1. gas-phase electron-impact dissociative ionization e + BHFCl → BHF⁺ + Cl + 2e: ωB97M-V//ωB97X-D3(BJ) (remark: not checked against measurements) thermochemical threshold energy at 0 K 13.21 eV
2. dissociative ionization of gaseous SeHBr into SeH + Br⁺ + 2 e⁻ by electron impact: CCSD(T)//ωB97X-D3(BJ) (remark: not checked against measurements) thermochemical threshold energy at 0 K 13.71 eV
3. the gas-phase dissociative ionization e⁻ + SiF4(NMe3) → SiF3(NMe3) + F⁺ + 2 e⁻: PBE0-D3(BJ)//ωB97X-D3(BJ) (remark: not checked against measurements) thermochemical threshold energy at 0 K 23.91 eV
4. gas-phase dissociative electron attachment e⁻ + Bi(OMe)2 → Bi(OMe) + OCH3⁻: ωB97M-V//ωB97X-D3(BJ) (remark: not checked against measurements) thermochemical threshold energy at 0 K 0.72 eV
5. gas-phase dissociative attachment (e + SnH₂(PH₃) → PH₃ + SnH₂⁻): ωB97M-V//ωB97X-D3(BJ) (remark: not checked against measurements) thermochemical threshold energy at 0 K -0.58 eV
6. gas-phase dissociative ionization e⁻ + AlCpMe2 → AlMe2 + Cp⁺ + 2 e⁻: r2SCAN-D4//ωB97X-D3(BJ) (remark: not checked against measurements) thermochemical threshold energy at 0 K 11.43 eV
7. fragmentation of gaseous Ni(OAc)₂ into Ni(OAc) and OAc⁻ upon electron capture: ωB97M-V//ωB97X-D3(BJ) (remark: not checked against measurements; a ground state's spin is unsure) thermochemical threshold energy at 0 K 0.98 eV
8. the gas-phase dissociative ionization e⁻ + TeO2F → TeO2 + F⁺ + 2 e⁻: CCSD(T)//ωB97X-D3(BJ) (remark: not checked against measurements) thermochemical threshold energy at 0 K 19.66 eV